Relaxed structures from a DFT study of these cases:
- a Ga vacancy with added H near the interface of amorphous HfO2 on amorphous InGaZnO4
- a Ga vacancy near the interface of amorphous HfO2 on amorphous InGaZnO4

They can include metastable forms and reference structures, such as a clean host or a free molecule. Learned potentials proposed many of the starting structures, and made any amorphous part.

A periodic cell (Ga19Hf40In20O160Zn20, charge -1), relaxed in r2SCAN:
259
Lattice="11 0 0 0 11 0 0 0 26.3517" pbc="T T T"
O 7.951 1.094 0.029
O 6.032 8.425 0.117
In 1.669 9.362 0.3
O 4.362 5.742 0.365
O 5.186 0.151 0.457
O 3.402 8.32 0.647
Ga 0.791 4.338 0.713
O 10.277 5.574 0.8
In 9.631 2.049 0.98
Zn 5.176 2.083 1.04
O 0.105 7.949 1.223
O 7.647 9.806 1.493
Zn 6.866 7.446 1.607
O 7.132 5.413 1.667
In 4.854 9.627 1.8
O 0.651 2.791 1.95
Zn 7.263 0.642 2.016
In 1.896 1.072 1.956
O 1.745 5.392 1.98
In 9.648 9.489 1.978
O 0.742 10.284 1.96
In 3.584 6.614 2.073
Ga 8.957 5.51 2.162
O 3.627 2.246 2.292
O 6.626 2.473 2.304
O 8.618 7.408 2.444
O 9.171 3.672 2.618
Ga 0.623 6.805 2.611
O 9.225 0.853 2.746
O 5.231 7.798 2.786
O 3.251 10.558 2.816
Zn 3.008 3.909 2.998
Zn 6.172 4.202 2.991
O 2.023 7.818 3.203
O 5.862 10.953 3.297
O 4.532 5.077 3.376
O 10.359 5.917 3.645
Ga 1.797 9.652 3.623
Zn 4.273 1.046 3.819
In 10.99 3.817 3.763
Zn 8.145 2.402 3.857
O 10.105 9.227 4.032
O 1.223 0.551 4.184
O 1.852 4.019 4.532
In 8.856 7.553 4.633
In 10.175 0.251 4.701
In 5.494 7.08 4.724
Ga 6.666 10.35 4.829
O 7.267 5.951 4.932
O 6.726 3.182 4.977
O 7.017 8.6 4.973
O 10.125 2.504 5.126
O 8.086 0.51 5.313
O 3.56 6.465 5.33
O 2.433 9.472 5.371
O 3.662 2.111 5.471
O 5.331 0 5.924
In 3.308 4.437 5.913
In 2.08 0.549 6.148
Zn 5.45 2.025 6.148
Ga 7.044 4.557 6.152
Ga 2.844 7.896 6.218
O 9.669 7.479 6.553
O 0.079 10.598 6.619
Ga 10.688 3.071 6.814
O 4.66 8.258 6.772
O 5.364 4.849 6.969
Ga 7.987 0.964 7.132
O 0.028 4.813 7.121
Zn 0.063 8.704 7.154
Ga 4.72 10.014 7.343
O 1.079 1.967 7.497
O 8.298 4.667 7.475
O 1.614 7.577 7.502
O 6.628 2.053 7.638
Ga 9.581 5.985 7.608
O 9.345 2.159 7.733
Zn 5.58 6.844 7.691
O 3.03 10.606 7.823
O 2.838 4.551 7.928
O 8.654 10.544 8.06
Zn 1.308 5.846 8.439
In 10.572 0.474 8.518
O 7.258 7.184 8.565
O 5.863 10.305 8.684
Zn 2.245 2.859 8.775
Ga 4.782 4.296 8.809
O 4.205 2.541 9.056
In 7.516 9.145 9.112
O 10.348 6.387 9.22
Zn 5.744 1.225 9.3
In 8.284 3.355 9.255
O 4.632 6.184 9.271
O 0.411 9.58 9.319
Ga 2.248 10.004 9.407
O 6.45 4.387 9.805
O 3.452 8.751 10.036
O 10.111 1.482 10.241
O 7.301 1.857 10.352
O 1.986 5.918 10.37
O 2.04 0.458 10.457
In 6.515 6.382 10.469
Ga 3.444 6.955 10.468
O 1.731 3.054 10.663
O 8.793 9.542 10.728
O 9.216 4.258 10.907
O 6.233 8.545 10.932
O 5.014 0.441 10.97
Ga 9.886 6.077 10.982
Ga 10.631 9.283 11.028
Ga 4.777 9.683 11.133
In 3.493 1.779 11.249
In 8.61 0.639 11.441
Zn 0.6 1.375 11.504
Ga 1.576 4.603 11.611
O 8.198 6.698 11.641
O 4.675 3.385 11.721
Zn 6.592 3.11 11.783
O 10.869 7.656 11.763
O 4.535 6.475 11.936
O 10.614 10.705 12.243
O 0.082 5.305 12.416
In 7.839 8.629 12.541
O 3.89 9.351 12.693
Ga 4.432 4.831 12.829
O 7.344 10.636 12.882
O 8.088 2.177 12.954
In 9.623 3.641 12.97
O 0.384 2.514 13.137
O 2.599 4.317 13.154
O 2.972 1.202 13.285
O 6.311 4.485 13.345
Zn 4.826 7.87 13.419
Hf 10.825 6.994 13.846
Zn 7.366 6.075 13.874
O 9.487 8.461 13.925
O 9.206 5.473 14.016
O 6.623 7.805 14.018
Zn 10.344 10.171 14.096
Zn 3.272 10.369 14.14
Hf 2.092 2.634 14.233
O 1.875 7.268 14.408
Hf 7.344 0.819 14.454
O 4.429 5.604 14.644
O 1.252 8.603 14.663
O 6.038 2.214 15.161
O 8.988 0.286 15.296
O 9.399 3.01 15.326
O 4.273 8.533 15.265
O 0.565 10.994 15.305
Hf 5.637 4.148 15.416
O 3.663 3.023 15.666
O 6.033 10.744 15.669
O 10.649 6.329 15.827
O 7.226 5.356 15.859
Hf 3.474 6.808 15.942
O 1.081 2.469 16.001
O 3.202 10.982 15.96
Hf 9.285 4.816 16.069
Hf 10.324 1.423 16.328
O 2.146 5.361 16.374
Hf 4.637 1.26 16.472
Hf 5.805 8.925 16.558
Hf 1.214 9.8 16.779
O 7.496 7.964 16.96
O 5.025 6.998 17.274
O 2.348 7.959 17.292
O 5.555 4.164 17.411
O 10.976 4.388 17.42
O 10.771 8.338 17.351
Hf 2.016 3.566 17.454
Hf 0.737 6.489 17.556
O 10.683 10.869 17.728
O 8.466 4.732 17.915
Hf 6.798 5.982 18.02
O 5.854 1.352 18.069
O 9.435 2.046 18.091
O 3.498 2.264 18.165
Hf 8.957 8.692 18.223
O 5.143 9.64 18.357
O 2.281 10.441 18.361
O 7.991 10.432 18.523
O 2.149 5.228 18.823
O 1.081 2.416 18.916
Hf 3.386 8.709 19.127
Hf 5.248 3.176 19.185
Hf 9.997 3.78 19.155
O 8.09 7.157 19.246
O 10.594 6.111 19.292
Hf 9.681 0.488 19.483
O 5.802 5.307 19.644
Hf 6.359 0.229 19.75
Hf 2.498 1.029 19.672
O 1.559 7.875 19.785
O 9.945 9.129 19.962
O 6.86 2.459 20.172
O 4.536 1.297 20.349
O 8.654 4.69 20.409
Hf 1.338 5.825 20.515
O 0.5 0.26 20.576
O 9.695 2.229 20.617
O 4.256 7.643 20.586
O 3.002 10.023 20.641
O 4.161 3.826 20.78
O 8.13 0.18 20.892
O 0.32 4.151 20.9
Hf 9.228 6.552 20.901
Hf 0.679 9.228 21.105
O 5.998 9.909 21.402
O 2.251 2.035 21.488
Hf 4.687 5.738 21.509
Hf 7.626 3.54 21.706
O 0.079 7.067 21.806
Hf 0.319 2.278 21.859
O 7.987 7.807 21.869
O 2.579 6.02 22.041
O 6.517 5.217 22.204
Hf 4.135 2.357 22.326
Hf 4.181 9.264 22.268
Hf 7.935 9.766 22.347
O 2.064 8.761 22.613
O 10.104 9.558 22.586
O 4.085 0.26 22.849
O 8.902 5.503 22.793
O 6.215 2.46 22.873
O 5.081 7.403 23.046
O 8.861 2.786 23.158
O 4.153 4.301 23.191
O 0.569 0.826 23.458
Hf 7.229 6.717 23.53
Hf 1.518 7.039 23.477
O 0.449 3.401 23.554
O 8.526 0.102 23.987
O 7.205 8.789 24.071
O 3.253 2.139 24.319
Hf 9.709 4.404 24.307
Hf 10.4 10.416 24.403
Hf 7.401 1.965 24.498
O 3.994 9.302 24.487
O 6.141 0.34 24.577
O 0.086 6.026 24.577
O 2.93 6.389 24.707
Hf 4.144 0.275 24.892
O 5.892 5.874 24.86
O 0.627 8.633 24.932
Hf 1.193 2.059 24.999
Hf 3.933 4.36 25.149
O 8.497 6.455 25.164
Hf 4.586 7.441 25.268
O 8.107 3.708 25.372
O 5.465 3.127 25.784
Hf 7.287 10.021 25.765
O 10.655 3.286 25.922
Hf 10.147 7.272 25.855
O 9.29 9.239 25.872
O 10.845 0.738 25.958
O 2.186 3.722 26.005
O 2.402 0.397 26.157
Zn 6.715 4.748 26.254

A periodic cell (Ga19Hf40In20O160Zn20, charge +4, net moment 3 μB), relaxed in r2SCAN:
259
Lattice="11 0 0 0 11 0 0 0 26.3517" pbc="T T T"
O 8.013 1.198 0.029
O 6.116 8.517 0.14
In 1.754 9.418 0.304
O 4.431 5.843 0.389
O 5.28 0.215 0.478
Ga 0.797 4.426 0.689
O 10.279 5.63 0.722
O 3.48 8.371 0.68
In 9.677 2.128 0.989
Zn 5.252 2.164 1.036
O 0.188 7.982 1.192
O 7.697 9.909 1.512
O 7.154 5.467 1.639
Zn 6.926 7.506 1.606
In 4.921 9.684 1.832
In 1.9 1.118 1.92
O 0.696 2.881 1.935
O 0.776 10.323 1.931
O 1.783 5.463 1.953
In 9.701 9.534 1.958
Zn 7.315 0.706 2.086
Ga 8.992 5.553 2.113
In 3.641 6.65 2.147
O 3.64 2.279 2.216
O 6.614 2.482 2.417
O 8.684 7.455 2.398
O 9.198 3.73 2.607
Ga 0.678 6.874 2.606
O 9.285 0.915 2.745
O 5.303 7.824 2.799
O 3.269 10.599 2.768
Zn 2.92 3.917 2.853
Zn 6.182 4.271 2.911
O 2.083 7.855 3.233
O 4.498 4.969 3.45
O 5.857 10.959 3.407
O 10.413 5.973 3.625
Ga 1.811 9.704 3.589
Zn 4.29 1.122 3.724
In 0.025 3.871 3.768
Zn 8.193 2.496 3.921
O 10.224 9.234 4.002
O 1.233 0.608 4.152
O 1.906 4.048 4.515
In 8.994 7.552 4.596
In 10.199 0.298 4.652
In 5.674 7.236 4.755
O 7.363 5.989 4.916
Ga 6.786 10.39 4.857
O 7.197 8.657 4.966
O 6.783 3.198 5.106
O 10.11 2.651 5.161
O 8.167 0.597 5.285
O 3.767 6.571 5.3
O 2.475 9.539 5.341
O 3.744 1.971 5.441
In 3.552 4.49 5.646
In 2.078 0.572 6.109
Ga 2.957 7.972 6.138
Zn 5.494 2.079 6.153
Ga 7.096 4.651 6.16
O 5.841 0.035 6.336
O 0.054 10.538 6.531
O 9.747 7.416 6.564
O 4.731 8.378 6.795
Ga 10.608 3.064 6.898
O 5.425 4.904 7.01
Zn 0.195 8.642 6.967
Ga 7.761 0.891 7.106
O 0.995 1.901 7.436
O 1.714 7.46 7.36
Ga 4.756 10.083 7.486
O 8.263 4.75 7.581
O 10.959 4.757 7.56
O 9.232 2.071 7.706
O 2.967 4.345 7.694
Ga 9.58 6.038 7.721
Zn 5.456 6.852 7.709
O 6.534 2.119 7.803
O 3.014 10.599 7.811
O 8.426 10.465 8.045
Zn 1.611 5.69 8.19
In 10.411 0.304 8.363
Zn 2.204 2.756 8.66
O 7.072 7.21 8.69
Ga 4.67 4.293 8.77
In 8.005 3.213 9.077
O 0.39 9.337 9.063
O 5.576 10.266 9.104
In 7.378 9.158 9.244
O 4.106 2.595 9.347
O 4.473 6.154 9.288
Ga 2.19 9.87 9.341
Zn 5.594 1.239 9.507
O 9.86 6.724 9.486
O 6.263 4.333 9.996
O 3.357 8.675 10.148
O 10.032 1.035 10.19
O 1.883 5.74 10.197
Ga 10.437 8.357 10.313
O 7.248 1.762 10.401
O 1.405 2.842 10.432
O 2.056 0.254 10.464
In 6.263 6.415 10.522
Ga 3.252 6.87 10.524
O 8.89 9.29 10.787
O 8.974 3.901 10.898
Ga 9.381 5.661 10.934
O 6.16 8.555 11.075
Ga 4.692 9.778 11.131
O 4.893 0.603 11.31
Zn 0.565 1.115 11.306
In 3.261 1.851 11.306
In 8.553 0.535 11.497
Ga 1.45 4.368 11.473
Zn 6.741 3.196 11.696
O 7.955 6.494 11.811
O 0.305 7.802 11.861
O 10.934 5.634 11.97
O 4.394 6.456 12.029
O 3.205 3.869 12.117
In 7.692 8.562 12.601
O 3.989 9.386 12.797
O 10.392 0.852 12.913
In 9.582 3.181 12.927
O 0.625 3.386 12.939
O 7.406 10.576 12.938
O 7.831 2.119 13.018
O 2.406 1.122 13.133
Ga 4.33 4.875 13.065
O 6.104 4.244 13.259
Zn 4.636 7.786 13.498
Hf 10.562 6.755 13.691
O 9.473 8.403 13.736
O 9.131 5.095 13.866
Zn 7.271 5.839 13.866
Zn 10.02 10.267 14.022
Zn 3.237 10.59 13.956
O 6.559 7.642 14.148
O 1.61 5.727 14.217
Hf 1.137 1.998 14.357
Hf 7.069 0.841 14.53
O 1.111 8.057 14.595
O 0.914 9.355 14.611
O 4.407 5.052 14.892
O 5.277 1.798 15.207
O 10.251 2.796 15.168
O 4.228 7.689 15.361
O 8.639 10.92 15.383
Hf 5.872 3.692 15.541
O 1.902 5.778 15.496
O 5.904 10.399 15.474
O 0.348 0.532 15.588
O 2.251 2.867 15.666
O 10.371 6.245 15.701
O 7.768 2.509 15.769
O 2.946 10.785 15.826
Hf 9.354 4.486 15.924
O 7.274 5.199 15.903
Hf 5.94 8.496 16.136
Hf 9.581 1.295 16.459
Hf 3.848 6.121 16.584
Hf 4.635 0.454 16.8
Hf 1.167 10.019 16.777
O 7.741 8.052 16.888
O 4.71 4.059 17.165
O 0.25 4.266 17.226
O 10.861 8.402 17.18
Hf 0.664 6.522 17.28
O 2.447 7.73 17.268
Hf 2.17 3.355 17.536
O 5.411 6.929 17.501
O 4.898 9.595 17.717
O 8.889 4.829 17.806
O 10.446 10.794 17.756
Hf 7.312 6.088 17.979
O 5.99 1.298 18.104
O 3.553 1.897 18.129
O 2.419 5.348 18.115
Hf 9.096 8.958 18.156
O 9.438 2.145 18.256
O 2.302 10.4 18.338
O 8.053 10.61 18.671
O 1.151 2.261 18.848
Hf 3.447 8.607 18.928
Hf 5.357 3.139 19.085
Hf 10.326 3.858 19.128
O 6.359 4.868 19.123
O 10.911 6.147 19.139
O 8.395 7.29 19.203
Hf 9.872 0.591 19.656
O 1.601 8.124 19.74
Hf 2.694 0.904 19.77
Hf 6.638 0.484 19.96
O 3.841 6.886 20.03
O 10.015 9.261 19.979
O 7.032 2.503 20.194
O 8.945 4.759 20.338
Hf 1.749 6.111 20.272
O 4.714 1.399 20.411
O 3.511 9.972 20.479
O 0.741 0.247 20.599
O 0.805 4.282 20.636
O 9.999 2.383 20.678
O 4.346 3.943 20.665
Hf 9.447 6.628 20.87
O 8.394 0.348 21.072
Hf 0.688 9.276 21.164
O 2.453 2.095 21.447
O 6.196 10.026 21.429
Hf 7.779 3.716 21.668
Hf 4.611 5.771 21.679
O 0.273 7.114 21.678
O 8.171 7.866 21.843
Hf 0.586 2.548 21.881
O 6.58 5.348 22.029
O 2.55 5.991 22.096
Hf 4.302 2.462 22.323
Hf 4.32 9.48 22.334
Hf 8.081 9.808 22.398
O 2.233 8.853 22.534
O 8.965 5.545 22.707
O 5.114 7.549 22.732
O 10.223 9.57 22.652
O 6.347 2.6 22.843
O 4.199 0.403 22.881
O 8.958 2.926 23.156
O 4.223 4.381 23.184
O 0.644 0.985 23.449
Hf 7.308 6.802 23.438
Hf 1.601 7.134 23.463
O 0.582 3.606 23.55
O 8.627 0.166 24.016
O 7.237 8.855 24.048
O 3.343 2.258 24.326
Hf 9.752 4.534 24.334
Hf 10.514 10.542 24.439
Hf 7.532 2.055 24.463
O 0.15 6.165 24.531
O 4.114 9.418 24.516
O 6.226 0.468 24.583
O 3.03 6.505 24.675
O 5.908 6.048 24.771
O 0.719 8.75 24.924
Hf 4.232 0.411 24.953
Hf 1.274 2.16 25.005
O 8.58 6.508 25.059
Hf 3.954 4.468 25.177
O 8.131 3.817 25.355
Hf 4.641 7.57 25.359
O 5.473 3.276 25.83
Hf 10.201 7.381 25.825
Hf 7.353 10.137 25.78
O 10.694 3.347 25.881
O 9.353 9.329 25.879
O 10.944 0.829 25.984
O 2.227 3.837 26.014
O 2.473 0.478 26.144
Zn 6.737 4.881 26.186

A periodic cell (Ga19Hf40In20O160Zn20, charge +3), relaxed in r2SCAN:
259
Lattice="11 0 0 0 11 0 0 0 26.3517" pbc="T T T"
O 8.016 1.2 0.025
O 6.119 8.515 0.143
In 1.751 9.416 0.303
O 4.42 5.849 0.393
O 5.277 0.219 0.476
Ga 0.797 4.43 0.687
O 10.279 5.636 0.724
O 3.478 8.372 0.684
In 9.679 2.131 0.99
Zn 5.255 2.169 1.041
O 0.179 7.989 1.188
O 7.695 9.917 1.51
O 7.151 5.467 1.648
Zn 6.923 7.505 1.617
In 4.922 9.689 1.831
In 1.899 1.12 1.914
O 0.699 2.885 1.933
O 0.774 10.328 1.927
O 1.78 5.464 1.955
In 9.7 9.546 1.961
Zn 7.321 0.715 2.084
Ga 8.991 5.559 2.117
O 3.64 2.278 2.215
In 3.642 6.65 2.165
O 6.628 2.492 2.408
O 8.683 7.461 2.403
O 9.203 3.734 2.606
Ga 0.673 6.879 2.598
O 9.294 0.911 2.743
O 5.302 7.833 2.807
O 3.266 10.601 2.763
Zn 2.926 3.913 2.864
Zn 6.193 4.271 2.953
O 2.074 7.865 3.221
O 5.855 10.97 3.4
O 4.495 4.971 3.454
O 10.412 5.979 3.626
Ga 1.808 9.71 3.591
Zn 4.277 1.117 3.732
In 0.032 3.88 3.767
Zn 8.206 2.501 3.936
O 10.226 9.245 4.003
O 1.232 0.611 4.153
O 1.911 4.053 4.521
In 8.999 7.563 4.605
In 10.205 0.302 4.669
In 5.666 7.277 4.779
O 7.349 6.016 4.911
Ga 6.79 10.413 4.851
O 7.207 8.683 4.959
O 6.77 3.233 5.084
O 10.107 2.671 5.159
O 8.168 0.624 5.277
O 3.742 6.608 5.27
O 2.491 9.553 5.334
O 3.742 1.962 5.443
In 3.544 4.538 5.659
In 2.08 0.573 6.117
Zn 5.491 2.095 6.151
Ga 7.09 4.677 6.157
Ga 2.946 7.991 6.156
O 5.846 0.045 6.328
O 9.743 7.432 6.571
O 0.059 10.553 6.554
O 4.743 8.382 6.785
Ga 10.606 3.092 6.902
O 5.417 4.936 7
Zn 0.171 8.659 7.041
Ga 7.772 0.895 7.11
O 1.001 1.928 7.415
O 1.712 7.483 7.383
Ga 4.772 10.089 7.488
O 8.261 4.767 7.569
O 10.949 4.782 7.574
O 9.233 2.086 7.692
O 2.961 4.389 7.7
Zn 5.473 6.878 7.737
O 6.538 2.126 7.789
Ga 9.565 6.07 7.754
O 3.025 10.591 7.809
O 8.453 10.475 8.039
Zn 1.59 5.716 8.24
In 10.425 0.339 8.399
Zn 2.223 2.767 8.636
O 7.099 7.223 8.697
Ga 4.664 4.32 8.781
In 7.992 3.217 9.065
O 0.384 9.371 9.097
O 5.609 10.272 9.091
O 4.114 2.608 9.333
O 4.47 6.186 9.293
In 7.413 9.174 9.266
Ga 2.191 9.895 9.355
Zn 5.6 1.249 9.518
O 9.898 6.789 9.491
O 6.237 4.35 9.985
O 10.025 1.158 10.191
O 1.849 5.8 10.241
O 3.361 8.7 10.154
O 2.025 0.322 10.413
O 7.251 1.763 10.412
O 1.427 2.891 10.383
Ga 10.484 8.431 10.444
In 6.291 6.42 10.537
Ga 3.252 6.894 10.537
O 8.869 3.982 10.843
O 8.882 9.365 10.81
Ga 9.431 5.718 10.917
O 6.173 8.556 11.076
Ga 4.713 9.777 11.136
O 4.865 0.602 11.276
Zn 0.557 1.167 11.324
In 3.245 1.865 11.309
In 8.604 0.554 11.541
Ga 1.414 4.369 11.477
Zn 6.804 3.211 11.7
O 7.995 6.542 11.821
O 4.418 6.448 12.016
O 0.17 7.896 11.995
O 3.165 3.883 12.144
O 10.836 5.33 12.066
In 7.691 8.605 12.632
In 9.633 3.354 12.832
O 4.011 9.36 12.791
O 10.447 0.651 12.902
O 0.653 3.11 12.852
O 7.323 10.623 12.914
O 7.962 2.146 13.01
Ga 4.338 4.869 13.049
O 2.49 1.067 13.15
O 6.102 4.224 13.257
Zn 4.616 7.752 13.504
Hf 10.547 6.779 13.608
O 9.042 5.076 13.912
Zn 7.254 5.87 13.885
O 9.361 8.363 13.898
Zn 10.134 10.128 14.025
Zn 3.218 10.496 13.983
O 1.733 6.069 14.202
O 6.524 7.652 14.154
Hf 1.12 1.84 14.336
Hf 7.094 0.871 14.509
O 1.098 9.213 14.566
O 0.989 7.904 14.761
O 4.417 5.083 14.876
O 5.291 1.806 15.203
O 10.293 2.719 15.198
O 4.195 7.722 15.37
O 8.613 10.932 15.38
O 0.331 0.338 15.535
Hf 5.866 3.705 15.534
O 1.921 5.736 15.475
O 5.922 10.413 15.475
O 7.77 2.587 15.742
O 2.198 2.766 15.668
O 10.368 6.139 15.667
Hf 9.308 4.399 15.912
O 7.228 5.223 15.933
O 2.961 10.76 15.854
Hf 5.928 8.51 16.13
Hf 9.633 1.218 16.452
Hf 3.825 6.135 16.566
Hf 4.653 0.466 16.778
Hf 1.217 9.891 16.782
O 7.718 8.053 16.897
O 4.662 4.05 17.151
O 0.253 4.226 17.246
Hf 0.629 6.465 17.214
O 10.812 8.345 17.173
O 2.4 7.798 17.258
Hf 2.175 3.337 17.505
O 5.381 6.95 17.509
O 4.904 9.614 17.726
O 8.882 4.817 17.799
O 10.488 10.752 17.767
Hf 7.298 6.082 17.954
O 6.008 1.308 18.099
O 3.564 1.882 18.122
O 2.406 5.365 18.07
O 9.454 2.115 18.236
Hf 9.089 8.935 18.154
O 2.291 10.377 18.356
O 8.068 10.609 18.666
O 1.179 2.246 18.852
Hf 3.462 8.603 18.92
Hf 5.349 3.129 19.069
Hf 10.321 3.843 19.113
O 6.343 4.856 19.097
O 10.911 6.138 19.122
O 8.385 7.275 19.198
Hf 9.879 0.575 19.643
Hf 2.691 0.897 19.754
O 1.615 8.123 19.757
Hf 6.645 0.484 19.949
O 3.837 6.863 20.011
O 10.009 9.232 19.988
O 7.03 2.501 20.193
Hf 1.743 6.108 20.239
O 8.946 4.751 20.336
O 4.717 1.39 20.405
O 3.529 9.957 20.479
O 0.741 0.234 20.6
O 0.804 4.272 20.627
O 10.002 2.369 20.666
O 4.345 3.931 20.66
Hf 9.446 6.625 20.851
O 8.398 0.341 21.066
Hf 0.687 9.266 21.161
O 2.455 2.079 21.447
O 6.202 10.025 21.425
Hf 7.775 3.715 21.661
Hf 4.601 5.764 21.663
O 0.268 7.104 21.674
O 8.17 7.859 21.84
Hf 0.589 2.549 21.863
O 6.573 5.342 22.021
O 2.544 5.984 22.076
Hf 4.302 2.455 22.314
Hf 4.328 9.475 22.328
Hf 8.085 9.803 22.39
O 2.234 8.847 22.538
O 8.957 5.541 22.703
O 5.12 7.543 22.709
O 10.223 9.563 22.658
O 6.346 2.597 22.844
O 4.203 0.398 22.881
O 8.958 2.922 23.149
O 4.218 4.376 23.178
O 0.643 0.982 23.447
Hf 7.3 6.798 23.428
Hf 1.601 7.123 23.445
O 0.577 3.602 23.541
O 8.626 0.164 24.012
O 7.233 8.854 24.043
O 3.342 2.255 24.325
Hf 9.749 4.535 24.324
Hf 10.515 10.541 24.436
Hf 7.536 2.053 24.456
O 0.149 6.163 24.528
O 4.119 9.413 24.518
O 6.226 0.469 24.584
O 3.034 6.503 24.662
O 5.903 6.047 24.773
Hf 4.231 0.408 24.95
O 0.716 8.75 24.924
Hf 1.27 2.163 24.996
O 8.577 6.511 25.052
Hf 3.954 4.47 25.17
O 8.126 3.82 25.345
Hf 4.635 7.567 25.371
O 5.468 3.283 25.836
Hf 10.198 7.382 25.819
Hf 7.352 10.136 25.776
O 10.693 3.353 25.878
O 9.35 9.33 25.876
O 10.943 0.834 25.981
O 2.224 3.842 26.006
O 2.472 0.475 26.141
Zn 6.737 4.88 26.194
